Computed values

RPBE on rescaled r2SCAN geometries run on ScAl3 (Pm-3m, #221), unsupported (111) film with a thickness of 3.07 nm, made, 13 atomic layers, with 3.5 H atoms/nm² adsorbed in an ordered layer on the top face (remark: this method missed its lab check on elements' work functions) finished: work function Φ averaged over both faces = 4.11 eV
r2SCAN-D4//ωB97X-D3(BJ) run on gas-phase dissociative electron attachment e⁻ + Hf(NMe2)2(OH)2 → Hf(NMe2)2(OH) + OH⁻ (remark: not checked against measurements) finished: minimum energy thermochemically required for the reaction at 0 K = 3.93 eV
LAK on r2SCAN geometries run on a-InGaZnO4 cooled at a rate of 270 × 10¹² K/s, O atom (bonded to 1 In, 1 Ga and 1 Zn at 1.86 to 2.09 Å), defect-free, quenched sample 2 (remark: such values missed their lab check; a learned potential made the glass) finished: ¹⁷O quadrupolar coupling constant C_Q = 4.73 MHz
HSE06-D3//r2SCAN+rVV10 run on imidazole adsorbed on amorphous SiO2 with 4.1 Si-CH3 per nm², coverage 0.69 per nm², intact (remark: not checked against measurements; one small patch, and a learned potential made the glass) finished: adsorption energy (negative if bound) = -0.78 eV
LAK with a full core hole on r2SCAN geometries run on amorphous oxide with a metal composition of In:Ga:Zn = 2:2:1, O atom (of a hydroxyl; neighbours Ga at 1.99 Å (which has 4 O), In at 2.24 Å (6 O), In at 2.25 Å (6 O); H at 0.988 Å; 0.99 Å from the defect) at interstitial H (charge +1; as a hydroxyl; nearest metals In at 2.6 Å, Ga at 2.6 Å, In at 2.7 Å, Ga at 2.7 Å and Ga at 3.0 Å), 1 eV broadening, energy scale calibrated to ZnO's measured peak (remark: not checked against measurements; a learned potential made the glass) finished: maximum cross-section σ_max of the 1st of 2 O K-edge absorption peaks = 1.26 Mb, O K-edge absorption cross section at the 2nd of 2 peaks = 1.03 Mb
LC-ωPBE-D3(BJ)/SMD//B3LYP-D4 run on the aqueous cleavage of the Si-H bond of SiH(SiH3)2-H (a cluster model of silicon) by HF2⁻ with NH4⁺, 3 further explicit waters, etchant at 1 mol/L, its parts already together, associative path (remark: this method missed its lab check) finished: activation free energy at 25 °C (largest rise from the reactants or any earlier minimum) = 87.7 kJ/mol, log10 k (Eyring, per bond, k in s⁻¹, 25 °C, 1 M preassociated etchant) = -2.6
r2SCAN+rVV10 run on polar orthorhombic (space group No. 29, Pca2_1) Hf0.5Zr0.5O2 containing W on 12.5% of cation sites and compensating cation-site vacancies on 6.25% of cation sites, stress-free, one quasi-random Zr14Hf12W4O64 cell, single domain, axis 1 the long one and 3 along the polarization as counted from fluorite (remark: not checked against measurements; the polar phase is strongly distorted; uncertain, as one strain is very soft; functionals disagree widely) finished: d33 piezoelectric coefficient = -2.3 pm/V
PBE0-D3(BJ)/SMD//B3LYP-D4 run on aqueous cleavage of the Ge-Ge bond of GeH3-GeH3 (a cluster model of germanium) by HF, 3 further explicit waters, etchant at 1 mol/L, direct path with no adduct (remark: this method missed its lab check; ωB97M-V's barriers for Ge and SiGe are far above those from measured etch rates) finished: activation free energy at 25 °C (largest rise from the reactants or any earlier minimum) = 158.0 kJ/mol, base-10 logarithm of the per-bond Eyring rate in s⁻¹ at 25 °C and an etchant concentration of 1 mol L⁻¹ = -14.9